{"compound": "Pt impurity at the Sigma 3 (112) symmetric tilt boundary about [1-10] in bcc Mo", "system": "one solute atom per 0.73 nm²", "method": "DFT (r2SCAN)", "remark": "not checked against measurements", "solute segregation energy at the fracture surface, lowest-energy site of both surfaces, relative to a substitutional site in bulk Mo (negative means attraction to the surface) [eV]": -1.32}